Cs5AuI4 in I4/mmm by HISS → calculated minimum direct energy gap 3.405 eV
iridium zinc germanide Ir2ZnGe in P4/mmm, No. 123 by HISS+SOC → density of electronic states g(E) within roughly 0.2 eV on either side of the Fermi level 0.171 states/eV per atom